When a Hf atom (in C7H12HfNO; bonded to O, N and 5 C, and to 3 O of the surface) of the adsorbed product of the step O-Hf(C5H5)(NMe2)2* + H2O → O-Hf(C5H5)(NMe2)(OH)* + HNMe2 (earlier: HfCp(NMe2)3 binds at O-H and loses NMe2 as HNMe2) on hydroxyl-covered monoclinic HfO$_{2}$(001) with a bridging OH density of 7.6 × 10¹⁴ cm⁻² (coverage 0.95 per nm²) is calculated with r2SCAN+rVV10 (remark: the product may have lower forms), the height above the adsorbate-free surface's top heavy atom is 1.1 Å.

When an F atom (bonded to 3 La of the surface; F-surface La 2.38 to 2.55 Å) of reacted NF3 (split into NO (with O from the slab, on La and O) and 3 × F (on La)) on pristine hexagonal La$_{2}$O$_{3}$(0001) (coverage 0.83 per nm²) is calculated with r2SCAN+rVV10 (remark: other products may be lower), the height above the adsorbate-free surface's top heavy atom is 0.4 Å.

We ran r2SCAN+rVV10 on an O atom (in CO; bonded to C; O-C 1.14 Å) of the adsorbed product of the step Co(C5H5)(CO)* → Co(C5H5)* + CO* (earlier: CoCp(CO)2 dissociates at its bond to CO) on bare Al(111) slab (coverage 0.91 per nm²) (remark: the product may have lower forms) and found that its height above the adsorbate-free surface's top heavy atom is 3.2 Å.

We ran r2SCAN+rVV10 on an N atom (bonded to 2 C and Zr, and to Mg of the surface; N-C 1.46 Å, N-Zr 2.17 Å, N-surface Mg 2.29 Å; one of 2 alike) of intact adsorbed Zr(NMe2)4 on clean (100)-oriented MgO surface (coverage 0.71 per nm²) and found that its height above the adsorbate-free surface's top heavy atom is 2.4 Å.

We ran r2SCAN+rVV10 on an O atom (bonded to C, and to Zr of the surface; O-C 1.27 Å, O-surface Zr 2.22 Å) of intact adsorbed dicobalt hexacarbonyl tert-butylacetylene on clean monoclinic ZrO$_{2}$($\bar{1}$11) slab (coverage 0.75 per nm²) (remark: at best metastable, as a reacted form is lower) and found that its height above the adsorbate-free surface's top heavy atom is 1.3 Å.

When a Hf atom (bonded to 10 C and 2 Cl, and to 2 Co of the surface) of intact adsorbed HfCp2Cl2 on bare Co(0001) slab (coverage 1.19 per nm²) is calculated with r2SCAN+rVV10, the height above the adsorbate-free surface's top heavy atom is 2.9 Å.

When a Cl atom (bonded to W, and to Al of the surface; Cl-W 2.72 Å, Cl-surface Al 2.27 Å) of intact adsorbed WOCl4 on clean (110)-oriented NiAl surface (coverage 1.08 per nm²) is calculated with r2SCAN+rVV10 (remark: partly dissociated, with a bond stretched by over 18%), the height above the adsorbate-free surface's top heavy atom is 2.4 Å.

When an F atom (bonded to Si of the surface; F-surface Si 1.61 Å) of reacted MoF6 (split into F3Mo (on N) and 3 × F (on Si)) on clean (0001) surface of β-Si$_{3}$N$_{4}$ (coverage 0.67 per nm²) is calculated with r2SCAN+rVV10 (remark: the surface is metastable, as it has a lower form; other products may be lower), the height above the adsorbate-free surface's top heavy atom is -0.4 Å.